Calculations on the reaction Sn-O-H* + ZrCl4 → Sn-O-ZrCl3* + HCl (next cycle's ligand exchange; following O-H* + SnCl4 → O-SnCl3* + HCl and then O-SnCl3* + H2O → O-SnCl2(OH)* + HCl and then O-SnCl2(OH)* + H2O → O-SnCl(OH)2* + HCl and then O-SnCl(OH)2* + H2O → O-Sn(OH)3* + HCl; the grafted Sn is bonded to one O and one OH of the surface) on hydroxylated α-cristobalite SiO2(101) (single silanols, 4.9 OH/nm²) (1.63 nm² supercell) with RPBE//r2SCAN+rVV10 (remark: not checked against measurements; includes a rearrangement of the surface; the starting surface has a lower form) yield an adsorption energy prior to reaction (negative values indicate binding) of -0.46 eV.